| compound | functional | remark | result |
|---|---|---|---|
| YPt2/AlGaN2 (000-1) | r2SCAN meta-GGA | - | γ_int 1.38 J/m² |
| Os3Fe deposited on a-ZrO2 | r2SCAN with HSE06 band edges | a learned potential made the glass; doubtful | EF − Ev at the interface 3.393 eV |
| Cr(110) on In2O3(110) (bixbyite structure) | r2SCAN+rVV10 | - | metal–substrate distance 1.11 Å |
| antifluorite Mg2Si (111)/cubic ScF3 (110) stack | r2SCAN+rVV10 | - | work of separation 0.88 J/m²; minimum interfacial distance 1.97 Å; interface dipole barrier -2.71 eV |